- pair of neutral Ne and Bi atoms in vacuum, pair energy minus the sum of the isolated-atom energies, lowest state found: scalar-relativistic r2SCAN (remark: not checked against measurements) interaction energy at a separation of 0.6 Å 723.5 eV, interaction energy at a separation of 0.7 Å 430.5 eV, interaction energy at a separation of 0.8 Å 269.4 eV
- pair of neutral N and Pt atoms in vacuum, pair energy minus the sum of the isolated-atom energies, lowest state found: scalar-relativistic LDA (remark: not checked against measurements) interaction energy at a separation of 0.5 Å 827.6 eV, interaction energy at a separation of 0.6 Å 453.2 eV, interaction energy at a separation of 0.7 Å 249.3 eV
- pair of neutral Ga and Sn atoms in vacuum, pair energy minus the sum of the isolated-atom energies, lowest state found: scalar-relativistic PBE0 (remark: not checked against measurements) interaction energy at a separation of 0.7 Å 729.2 eV, interaction energy at a separation of 0.8 Å 449.9 eV, interaction energy at a separation of 0.9 Å 279.4 eV, interaction energy at a separation of 1 Å 172.2 eV, interaction energy at a separation of 1.1 Å 107.1 eV, interaction energy at a separation of 1.2 Å 67.61 eV
- an isolated pair of neutral O and Ga atoms, lowest electronic state found, relative to the separate atoms: scalar-relativistic r2SCAN (remark: not checked against measurements) interaction energy at a separation of 0.125 Å 11729.4 eV, interaction energy at a separation of 0.15 Å 8436.6 eV, interaction energy at a separation of 0.2 Å 4790.8 eV, interaction energy at a separation of 0.25 Å 3012.2 eV, interaction energy at a separation of 0.3 Å 2039.0 eV, interaction energy at a separation of 0.35 Å 1389.6 eV
- pair of neutral Al and Hf atoms in vacuum, pair energy minus the sum of the isolated-atom energies, lowest state found: scalar-relativistic MP2 (remark: not checked against measurements) interaction energy at a separation of 0.25 Å 8873.4 eV, interaction energy at a separation of 0.3 Å 5617.1 eV, interaction energy at a separation of 0.35 Å 3733.7 eV, interaction energy at a separation of 0.4 Å 2589.3 eV, interaction energy at a separation of 0.45 Å 1848.6 eV, interaction energy at a separation of 0.6 Å 729.7 eV
- pair of neutral Tc and Ir atoms in vacuum, pair energy minus the sum of the isolated-atom energies, lowest state found: scalar-relativistic PBE0 (remark: not checked against measurements; lacks spin-orbit coupling, which matters here) interaction energy at a separation of 1.8 Å -0.649 eV, interaction energy at a separation of 2 Å -2.709 eV
- pair of neutral Ne and Ca atoms in vacuum, pair energy minus the sum of the isolated-atom energies, lowest state found: scalar-relativistic MP2 (remark: not checked against measurements) interaction energy at a separation of 0.9 Å 71.86 eV, interaction energy at a separation of 1 Å 49.92 eV, interaction energy at a separation of 1.1 Å 34.87 eV, interaction energy at a separation of 1.2 Å 23.94 eV, interaction energy at a separation of 1.3 Å 16.13 eV, interaction energy at a separation of 1.4 Å 10.72 eV
- pair of neutral N and Ca atoms in vacuum, pair energy minus the sum of the isolated-atom energies, lowest state found: scalar-relativistic Hartree-Fock (remark: not checked against measurements) interaction energy at a separation of 1.5 Å 4.642 eV, interaction energy at a separation of 1.6 Å 3.400 eV, interaction energy at a separation of 1.8 Å 1.062 eV
- pair of neutral K and Pt atoms in vacuum, pair energy minus the sum of the isolated-atom energies, lowest state found: scalar-relativistic Hartree-Fock (remark: not checked against measurements; lacks spin-orbit coupling, which matters here) interaction energy at a separation of 1.6 Å 10.97 eV, interaction energy at a separation of 1.8 Å 4.747 eV, interaction energy at a separation of 2 Å 2.225 eV, interaction energy at a separation of 2.2 Å 1.069 eV
- pair of neutral He and Bi atoms in vacuum, pair energy minus the sum of the isolated-atom energies, lowest state found: scalar-relativistic MP2 (remark: not checked against measurements; lacks spin-orbit coupling, which matters here) interaction energy at a separation of 2 Å 1.577 eV, interaction energy at a separation of 2.2 Å 0.898 eV, interaction energy at a separation of 2.4 Å 0.508 eV, interaction energy at a separation of 2.6 Å 0.285 eV, interaction energy at a separation of 2.8 Å 0.158 eV, interaction energy at a separation of 3 Å 0.085 eV
- pair of neutral B and Rh atoms in vacuum, pair energy minus the sum of the isolated-atom energies, lowest state found: scalar-relativistic CCSD(T) (remark: not checked against measurements) interaction energy at a separation of 0.9 Å 49.48 eV, interaction energy at a separation of 1 Å 25.86 eV, interaction energy at a separation of 1.1 Å 12.22 eV, interaction energy at a separation of 1.2 Å 4.261 eV, interaction energy at a separation of 1.3 Å -0.398 eV, interaction energy at a separation of 1.4 Å -3.073 eV
- pair of neutral Sb and Os atoms in vacuum, pair energy minus the sum of the isolated-atom energies, lowest state found: scalar-relativistic LDA (remark: not checked against measurements; lacks spin-orbit coupling, which matters here) interaction energy at a separation of 1.8 Å 3.314 eV, interaction energy at a separation of 2 Å -2.498 eV, interaction energy at a separation of 2.2 Å -4.311 eV
- pair of neutral Rb and In atoms in vacuum, pair energy minus the sum of the isolated-atom energies, lowest state found: scalar-relativistic ωB97M-V (remark: not checked against measurements) interaction energy at a separation of 1.3 Å 66.91 eV, interaction energy at a separation of 1.4 Å 46.65 eV, interaction energy at a separation of 1.5 Å 32.80 eV, interaction energy at a separation of 1.6 Å 23.22 eV, interaction energy at a separation of 1.8 Å 11.86 eV, interaction energy at a separation of 2 Å 6.140 eV
- an isolated pair of neutral Na and Rb atoms, lowest electronic state found, relative to the separate atoms: scalar-relativistic PBE0 (remark: not checked against measurements) interaction energy at a separation of 0.2 Å 7807.8 eV, interaction energy at a separation of 0.25 Å 4906.2 eV, interaction energy at a separation of 0.3 Å 3213.7 eV, interaction energy at a separation of 0.35 Å 2188.7 eV, interaction energy at a separation of 0.4 Å 1549.7 eV, interaction energy at a separation of 0.45 Å 1137.2 eV
- pair of neutral Mn and As atoms in vacuum, pair energy minus the sum of the isolated-atom energies, lowest state found: scalar-relativistic PBE0 (remark: not checked against measurements) interaction energy at a separation of 0.25 Å 8697.3 eV, interaction energy at a separation of 0.3 Å 5666.2 eV, interaction energy at a separation of 0.35 Å 3907.8 eV, interaction energy at a separation of 0.4 Å 2652.4 eV, interaction energy at a separation of 0.45 Å 1837.0 eV, interaction energy at a separation of 0.5 Å 1311.9 eV
- pair of neutral Rb and Bi atoms in vacuum, pair energy minus the sum of the isolated-atom energies, lowest state found: scalar-relativistic CCSD(T) (remark: not checked against measurements) interaction energy at a separation of 0.45 Å 5078.3 eV, interaction energy at a separation of 0.5 Å 3631.9 eV, interaction energy at a separation of 0.6 Å 1999.3 eV, interaction energy at a separation of 0.7 Å 1184.8 eV, interaction energy at a separation of 0.8 Å 724.3 eV, interaction energy at a separation of 0.9 Å 452.1 eV